Computed values

Task: estimate the r2SCAN meta-GGA result for Mn<sub>2</sub>FeGe [F-43m].
Answer: average Bader volume of Mn 11.6 Å³, average Bader volume of Fe 12.2 Å³ and average Bader volume of Ge 16.0 Å³

Task: estimate the r2SCAN meta-GGA result for TlCaP<sub>3</sub>O<sub>9</sub> [P-6c2].
Answer: average Bader volume of Tl 31.9 Å³, average Bader volume of Ca 11.9 Å³, average Bader volume of P 2.9 Å³ and average Bader volume of O 17.5 Å³

Q: What does r2SCAN meta-GGA give for TaVPdAu [P4mm]?
A: The average Bader volume of Ta is 15.8 Å³, the average Bader volume of V is 11.4 Å³, the average Bader volume of Pd is 17.1 Å³ and the average Bader volume of Au is 20.0 Å³.

Task: estimate the r2SCAN+rVV10 result for RhPdBi<sub>6</sub> [C2/m].
Answer: average Bader volume of Rh 20.8 Å³, average Bader volume of Pd 21.1 Å³ and average Bader volume of Bi 31.2 Å³

Q: What does r2SCAN meta-GGA give for La<sub>5</sub>NiIn<sub>2</sub> [Pbam]?
A: The average Bader volume of La is 28.2 Å³, the average Bader volume of Ni is 29.6 Å³ and the average Bader volume of In is 40.8 Å³.

Q: What does r2SCAN meta-GGA give for SrNi<sub>2</sub>Zn [R-3m]?
A: The average Bader volume of Sr is 21.0 Å³, the average Bader volume of Ni is 18.7 Å³ and the average Bader volume of Zn is 18.6 Å³.

Task: estimate the r2SCAN meta-GGA result for Ba<sub>2</sub>Ca<sub>3</sub>Pd<sub>2</sub> [C2/m].
Answer: average Bader volume of Ba 37.4 Å³, average Bader volume of Ca 25.2 Å³ and average Bader volume of Pd 48.1 Å³

Task: estimate the r2SCAN+rVV10 result for RbAgScBr5 [C2/c].
Answer: average Bader volume of Rb 28.9 Å³, average Bader volume of Ag 24.9 Å³, average Bader volume of Sc 10.4 Å³ and average Bader volume of Br 38.1 Å³

Task: estimate the r2SCAN meta-GGA result for Re2N [P63/mmc].
Answer: average Bader volume of Re 12.9 Å³ and average Bader volume of N 8.5 Å³

Task: estimate the r2SCAN meta-GGA result for Sc<sub>2</sub>Cu<sub>4</sub>As<sub>5</sub> [I4/mmm].
Answer: average Bader volume of Sc 11.1 Å³, average Bader volume of Cu 12.8 Å³ and average Bader volume of As 21.5 Å³

Task: estimate the r2SCAN meta-GGA result for Zr<sub>2</sub>MnFe [Fm-3m].
Answer: average Bader volume of Zr 16.1 Å³, average Bader volume of Mn 19.5 Å³ and average Bader volume of Fe 19.9 Å³

Q: What does r2SCAN meta-GGA give for Ta<sub>2</sub>Mn<sub>3</sub>Co [R-3m]?
A: The average Bader volume of Ta is 15.7 Å³, the average Bader volume of Mn is 12.5 Å³ and the average Bader volume of Co is 13.5 Å³.

Q: What does r2SCAN+rVV10 give for K<sub>3</sub>In<sub>2</sub>As<sub>3</sub> [Cmce]?
A: The average Bader volume of K is 23.6 Å³, the average Bader volume of In is 22.5 Å³ and the average Bader volume of As is 43.6 Å³.

Q: What does r2SCAN+U give for NiRhBO<sub>5</sub> [P-1]?
A: The average Bader volume of Ni is 9.4 Å³, the average Bader volume of Rh is 10.1 Å³, the average Bader volume of B is 1.2 Å³ and the average Bader volume of O is 10.9 Å³.

Q: What does r2SCAN meta-GGA give for Cu<sub>2</sub>Au<sub>2</sub>Bi [P4/mbm]?
A: The average Bader volume of Cu is 12.0 Å³, the average Bader volume of Au is 20.6 Å³ and the average Bader volume of Bi is 21.9 Å³.

Q: What does r2SCAN meta-GGA give for YSc<sub>2</sub>PdO [P4/mmm]?
A: The average Bader volume of Y is 15.7 Å³, the average Bader volume of Sc is 12.6 Å³, the average Bader volume of Pd is 36.3 Å³ and the average Bader volume of O is 11.9 Å³.